{"formula": "SnGe2SiO8", "sg": "P-1, #2", "xc": "PBEsol", "cell volume per atom [Å3/atom]": 9.7}
{"formula": "MgPb", "sg": "P4/mmm, #123", "xc": "SevenNet-0 (machine-learned potential)", "remark": "doubtful: it relaxed to a cell whose proportions differ from the given one's by over 8%", "cell volume per atom [Å3/atom]": 26.6}
{"formula": "GaAlN2", "sg": "P3m1, #156", "xc": "LDA", "cell volume per atom [Å3/atom]": 10.7}
{"formula": "AlB5N6", "sg": "P-62m, #189", "xc": "GFN1-xTB (tight binding)", "cell volume per atom [Å3/atom]": 10.2}
{"formula": "MgGa2GeN4", "sg": "I-4, #82", "case": "+1.5% biaxial strain in the (001) plane", "xc": "PBE", "cell volume per atom [Å3/atom]": 12.3}
{"formula": "IrRh", "sg": "Pmmm", "case": "-1.5% uniaxial strain along [001]", "xc": "PBE", "cell volume per atom [Å3/atom]": 14.2}
{"formula": "InScN2", "sg": "P3m1", "case": "+2% uniaxial strain along [1-100]", "xc": "rev-vdW-DF2", "cell volume per atom [Å3/atom]": 15.3}
{"formula": "Ti2W2Cu", "sg": "Cm, #8", "case": "+1% uniaxial strain along [010]", "xc": "MACE-MPA-0 (machine-learned potential)", "cell volume per atom [Å3/atom]": 15.4}